Calculations on ordered Hf0.5Ti0.5O2 in P21/c, #14 with r2SCAN yield a frequency of the lowest Γ-point optical mode (negative values denote imaginary frequencies) of -158.2 cm-1.
Calculations on tetrataenite (NiFe) (-1% biaxial strain in the (001) plane) with SevenNet-l3i5 (machine-learned potential) yield a frequency of the lowest Γ-point optical mode (negative values denote imaginary frequencies) of 185.1 cm-1.
Calculations on AgCd intermetallic in Fd-3m, #227 with PBEsol yield a frequency of the lowest Γ-point optical mode (negative values denote imaginary frequencies) of 102.5 cm-1.
With PET-OMat-S (machine-learned potential), we obtain for NbVN2 (niobium vanadium nitride) in P-6, #174 a frequency of the lowest Γ-point optical mode (negative values denote imaginary frequencies) of 235.2 cm-1.
With MACE-MPA-0 (machine-learned potential), we obtain for Ti2MoCo intermetallic in P4/mmm, #123 a frequency of the lowest Γ-point optical mode (negative values denote imaginary frequencies) of 116.4 cm-1.
Calculations on rhombohedral Ni3Se2 in R32 with CHGNet 0.3.0 (machine-learned potential) yield a frequency of the lowest Γ-point optical mode (negative values denote imaginary frequencies) of 95.04 cm-1.
With r2SCAN+rVV10, we obtain for Pb3ZrTi2O9 (lead zirconium titanium oxide) in Cmmm, #65 a frequency of the lowest Γ-point optical mode (negative values denote imaginary frequencies) of -183.6 cm-1.
With optB88-vdW, we obtain for a 2D sheet of tungsten diselenide a frequency of the lowest Γ-point optical mode (negative values denote imaginary frequencies) of 166.2 cm-1.
With PBEsol, we obtain for LiIn intermetallic in P4/mmm, #123 a frequency of the lowest Γ-point optical mode (negative values denote imaginary frequencies) of 296.4 cm-1.
With PET-OMat-S (machine-learned potential), we obtain for 4H-copper (+0.5% uniaxial strain along [11-20]) a frequency of the lowest Γ-point optical mode (negative values denote imaginary frequencies) of 74.83 cm-1.
Calculations on SnSb7 (tin antimonide) in R3m, #160 with LDA yield a frequency of the lowest Γ-point optical mode (negative values denote imaginary frequencies) of 40.50 cm-1.
With SevenNet-0 (machine-learned potential), we obtain for Ni3 O6 S1 in R3, #146 (remark: not the ground state) a frequency of the lowest Γ-point optical mode (negative values denote imaginary frequencies) of 151.5 cm-1.
Calculations on Pb3Zr2S7 (lead zirconium sulfide) in I4/mmm, #139 with PBE yield a frequency of the lowest Γ-point optical mode (negative values denote imaginary frequencies) of -99.80 cm-1.
Calculations on As2 Bi1 Mg3 P1 in P-6m2, #187 (at 1 GPa) with PBEsol yield a frequency of the lowest Γ-point optical mode (negative values denote imaginary frequencies) of -33.80 cm-1.
Calculations on GaAl2P3 (gallium aluminum phosphide) in Imm2, #44 with PBEsol yield a frequency of the lowest Γ-point optical mode (negative values denote imaginary frequencies) of 111.9 cm-1 and a mean high-frequency relative permittivity of 9.050.
With PET-OMat-S (machine-learned potential), we obtain for Ge6 Se1 Te5 in Cm, #8 a frequency of the lowest Γ-point optical mode (negative values denote imaginary frequencies) of 34.02 cm-1.
With CHGNet 0.3.0 (machine-learned potential), we obtain for NdS in Fm-3m (+2.4% uniaxial strain along [001]) a frequency of the lowest Γ-point optical mode (negative values denote imaginary frequencies) of 144.2 cm-1.
Calculations on Ge in Ia-3 with PBEsol yield a frequency of the lowest Γ-point optical mode (negative values denote imaginary frequencies) of 72.68 cm-1.
With MACE-MPA-0 (machine-learned potential), we obtain for EuPbTi2O6 (europium lead titanium oxide) in I-42m, #121 a frequency of the lowest Γ-point optical mode (negative values denote imaginary frequencies) of -89.29 cm-1.
With PBEsol, we obtain for Al2InGa3As6 in P31m a frequency of the lowest Γ-point optical mode (negative values denote imaginary frequencies) of 52.47 cm-1.
With MEAM (force field), we obtain for MnFe4 intermetallic in I4/mmm, #139 (remark: doubtful: it relaxed to a cell whose proportions differ from the given one's by over 8%) a frequency of the lowest Γ-point optical mode (negative values denote imaginary frequencies) of 98.24 cm-1.
Calculations on α-germanium monotelluride (+0.8% biaxial strain in the (0001) plane) with PET-MAD-S 1.6 (machine-learned potential) yield a frequency of the lowest Γ-point optical mode (negative values denote imaginary frequencies) of 104.4 cm-1.
Calculations on HgZnS2 in P3m1 (-1% biaxial strain in the (10-10) plane) with Stillinger-Weber (force field) yield a frequency of the lowest Γ-point optical mode (negative values denote imaginary frequencies) of 79.72 cm-1.
With PBE, we obtain for ordered Sc0.5Al0.5N in P3m1, #156 a frequency of the lowest Γ-point optical mode (negative values denote imaginary frequencies) of 201.7 cm-1, a mean high-frequency relative permittivity of 5.878, a mean long-wavelength refractive index of 2.424 and a birefringence n∥ − n⊥ relative to the optic axis of -0.008.
Calculations on HfSnS4 (hafnium tin sulfide) in I41/a, #88 with PET-OMat-S (machine-learned potential) yield a frequency of the lowest Γ-point optical mode (negative values denote imaginary frequencies) of 62.68 cm-1.
With MACE-MPA-0 (machine-learned potential), we obtain for As1 C1 Mn3 in Pm-3m, #221 (remark: not the ground state) a frequency of the lowest Γ-point optical mode (negative values denote imaginary frequencies) of 37.77 cm-1.
With MACE-MPA-0 (machine-learned potential), we obtain for Mg3STe2 in P-3m1 a frequency of the lowest Γ-point optical mode (negative values denote imaginary frequencies) of 56.86 cm-1.
Calculations on WO3 in Pm-3m (-1% uniaxial strain along [110]) with PBE yield a frequency of the lowest Γ-point optical mode (negative values denote imaginary frequencies) of -295.5 cm-1.
Calculations on AlGaMgO4 in R3m (at 3 GPa) with PBEsol yield a frequency of the lowest Γ-point optical mode (negative values denote imaginary frequencies) of 129.6 cm-1.
With PBE, we obtain for As2 Ga3 P1 in P3m1, #156 (+0.75% biaxial strain in the (0001) plane) a frequency of the lowest Γ-point optical mode (negative values denote imaginary frequencies) of 56.42 cm-1.
With MACE-MPA-0 (machine-learned potential), we obtain for ScZnAlC2 in P-4m2 a frequency of the lowest Γ-point optical mode (negative values denote imaginary frequencies) of 71.26 cm-1.
With PBE, we obtain for BaPbTi2O6 (barium lead titanium oxide) in I4mm, #107 a frequency of the lowest Γ-point optical mode (negative values denote imaginary frequencies) of 84.59 cm-1, a mean high-frequency relative permittivity of 5.727, a mean long-wavelength refractive index of 2.393 and a birefringence n∥ − n⊥ relative to the optic axis of -0.134.